{"formula": "wurtzite AlN", "sg": "P63mc", "case": "Ta on Al's site, charge 0, spin 1, about C3v symmetry, nucleus: Al with 4 N at 1.87 to 1.92 Å, 2.88 Å from the atom with the most spin, mean of 3 alike", "xc": "DD-PBE0 on HSE06 geometries", "quadrupole coupling eQVzz/h of ²⁷Al [MHz]": -3.50, "net spin on the atom (in its Voronoi cell) [electrons]": 0.035}
{"formula": "α-Al2O3", "sg": "R-3c, No. 167", "case": "Y_Al–V_O center, charge +1, spin 1/2, about C1 symmetry, nucleus: Al with 5 O at 1.79 to 1.98 Å, 2.94 Å from the atom with the most spin", "xc": "r2SCAN on HSE06 geometries", "quadrupole coupling eQVzz/h of ²⁷Al [MHz]": 4.10, "net spin on the atom (in its Voronoi cell) [electrons]": 0.134}